Within rev-vdW-DF2, the reaction Rh(C2H5)(PF3)2* + H* → Rh(PF3)2* + C2H6* on Rh(111) is found to have a Rh–C distance in the transition state, breaking bond of 2.27 Å, a d(C–H) at the transition state for the incipient bond of 1.54 Å, a modulus of the imaginary harmonic frequency of the transition structure on a rigid slab of 921 cm⁻¹, a net adsorbate charge at the transition state from Bader analysis of -0.02 e and a ZPE correction to the forward barrier of -0.02 eV.